Formula	Symmetry	Case	Method	Remark	Effective activation energy for W interstitial-mediated diffusion in the basal plane at 300 °C (formation + migration) [eV]
Al5W	P6_322, hexagonal	0.2 atomic percent excess tungsten	RPBE + dilute-defect thermodynamics	the same calculation in r2SCAN missed its lab check on diffusion in compounds; a lower path may exist; may depend on the cell's size	5.41